Simulation summary

formula  space group  system  method  remark  magnetic moment [μB per atom]  experiment
AgCrTe2  R3m  -  GGA-PBEsol  -  0.75  -
ordered FeS0.5Se0.5  C222  -  WC  -  0.00  -
LuVHg  Fmm2  -3% biaxial (010) strain at constant perpendicular cell length  GGA-PBEsol  -  0.00  -
Ca4Ga2Mn2O11  P4/mmm  -  HSEsol  not the ground state  0.32  -
Mn3PtNi2Sb3  P3m1  (0001) plane strained biaxially by -2%  AM05  -  1.33  -
Ni (nickel)  Fd-3m  4.5 GPa  WC  -  0.40  Ni (Fm-3m) at ambient pressure: saturation moment per atom 0.6 μB (bulk value)
MnMoGe2  P21  (001) plane strained biaxially by +2%  GGA-PBE  -  0.66  -
FeSbS4  Cmmm  -  DFT-LDA  -  0.00  -